ωB97M-V without VV10//ωB97X-D3(BJ) predicts that gaseous MoMeCl3 (name: trichloro(methyl)molybdenum) (remark: not checked against measurements) has a rotationally averaged electronic polarisability in the static limit of 15.0 Å^3.

ωB97M-V without VV10//ωB97X-D3(BJ) predicts that gaseous dmamp (name: 1-dimethylamino-2-methyl-2-propoxyl radical) (remark: not checked against measurements) has a rotationally averaged electronic polarisability in the static limit of 14.6 Å^3.

ωB97M-V without VV10//ωB97X-D3(BJ) gives gaseous TaCl3(OEt) (name: trichloro(ethoxo)tantalum) (remark: not checked against measurements) a rotationally averaged electronic polarisability in the static limit of 17.2 Å^3.

ωB97M-V without VV10//ωB97X-D3(BJ) predicts that gaseous GeMe3(NC4H8) (name: trimethyl(pyrrolidino)germane) (remark: not checked against measurements) has a rotationally averaged electronic polarisability in the static limit of 18.2 Å^3.

ωB97M-V without VV10//ωB97X-D3(BJ) gives gaseous GeH2(C2H4) (name: (ethylene)dihydridogermanium) (remark: not checked against measurements) a rotationally averaged electronic polarisability in the static limit of 10.3 Å^3.

ωB97M-V without VV10//ωB97X-D3(BJ) predicts that gaseous IrH(CO)4 (name: tetracarbonylhydridoiridium) (remark: not checked against measurements) has a rotationally averaged electronic polarisability in the static limit of 14.6 Å^3.

ωB97M-V without VV10//ωB97X-D3(BJ) gives gaseous SnCl(NH2)2 (name: diamidochlorotin) (remark: not checked against measurements) a rotationally averaged electronic polarisability in the static limit of 11.9 Å^3.

ωB97M-V without VV10//ωB97X-D3(BJ) predicts that gaseous HfCl3(dmp) (name: trichloro(3-dimethylaminopropyl)hafnium) (remark: not checked against measurements) has a rotationally averaged electronic polarisability in the static limit of 22.0 Å^3.

ωB97M-V without VV10//ωB97X-D3(BJ) predicts that gaseous SeEtF (name: ethylfluoroselenium) (remark: not checked against measurements) has a rotationally averaged electronic polarisability in the static limit of 8.16 Å^3.

ωB97M-V without VV10//ωB97X-D3(BJ) predicts that gaseous Si(iPr)F3 (name: trifluoro(isopropyl)silane) (remark: not checked against measurements) has a rotationally averaged electronic polarisability in the static limit of 8.90 Å^3.

ωB97M-V without VV10//ωB97X-D3(BJ) predicts that gaseous Ir(CO)(NO) (name: carbonyl(nitrosyl)iridium) (remark: not checked against measurements) has a rotationally averaged electronic polarisability in the static limit of 10.8 Å^3.

ωB97M-V without VV10//ωB97X-D3(BJ) gives gaseous YCl2(SH) (name: dichloro(sulfanyl)yttrium) (remark: not checked against measurements) a rotationally averaged electronic polarisability in the static limit of 13.2 Å^3.